Q: What does GGA-PBEsol give for InBi3Sb4O12 in P1?
A: The elastic Debye temperature is 226.9 K.

Task: estimate the GGA-PBEsol result for AgPt5 in C2/m, No. 12 (remark: without LO-TO splitting).
Answer: highest zone-center phonon frequency 207 cm-1

Task: estimate the TM result for Na2CdO2 in I4/mmm, No. 139.
Answer: computed smallest direct gap 1.361 eV

Q: What does Tersoff (force field) give for hexagonal-diamond Ge (+3% shear strain between [0001] and [11-20])?
A: The energy relative to the unstrained cell is 3.394 meV/atom and the shear stress is 1.596 GPa.